First-principles data

When tetragonal NiCeLa₂O₆ in No. 123 is calculated with r2SCAN+U, the highest magnetic moment on any atom is 1.59 Bohr magnetons, the μ0M is 0.00 T and the ferromagnetic stabilization energy relative to the lowest competing magnetic order is -133 meV per magnetic atom.
When tetragonal Al₈Co₇ in No. 83 is calculated with DFT (r2SCAN) (remark: the magnetic order is undecided), the highest magnetic moment on any atom is 0.74 Bohr magnetons, the μ0M is 0.00 T and the absolute value of the spin polarization at EF is 0.0 %.
We ran DFT (r2SCAN) on tetragonal NbMgF₆ in No. 83 (remark: the magnetic order is undecided) and found that its highest magnetic moment on any atom is 0.49 Bohr magnetons, its μ0M is 0.10 T, its absolute value of the spin polarization at EF is 100 % and its ferromagnetic stabilization energy relative to the lowest competing magnetic order is 1 meV per magnetic atom.
We ran DFT (r2SCAN) on orthorhombic NiCeGe in No. 62 and found that its highest magnetic moment on any atom is 0.54 Bohr magnetons, its μ0M is 0.00 T, its absolute value of the spin polarization at EF is 0.0 % and its ferromagnetic stabilization energy relative to the lowest competing magnetic order is -17 meV per magnetic atom.